First-principles data

According to PBE (216 sites), NV⁻ in 3C-SiC with back Ge at (−1.4, +0.6, −1)% strain has an axial zero-field splitting of 1029 MHz, an E (ZFS) of 51.6 MHz, an a$_{iso}$(¹³C) at C1 of 69.4 MHz and an anisotropic hyperfine constant b of ¹³C at C1 of 22.6 MHz.
At the PBE (216 sites) level, NV in diamond (charge state −1, cap: Si, side: Si, strain: (+2, −2, −1.5)%) shows an axial zero-field splitting of 2283 MHz, an E (ZFS) of 24.2 MHz and an anisotropic hyperfine constant b of ¹³C at C1 of 22.8 MHz.